Simulation summary

YHBrI (space group P63mc) by PET-MAD-S 1.6+D3(BJ) (machine-learned potential) (remark: without LO-TO splitting) -> highest-frequency Γ mode without LO–TO splitting 1018 1/cm
AuCoPd2As2 (space group P-4m2) by r2SCAN+rVV10 -> volume per atom 15.7 Å3/atom
wurtzite-kesterite Ag2ZnSnS4, +1.5% biaxial strain in the (001) plane, other dimensions held by DFT-PBEsol -> calculated direct gap Eg,dir 0.457 eV
TaNbCN (space group P63mc) by DFT-HSE06 -> enthalpy of formation -0.92 eV/atom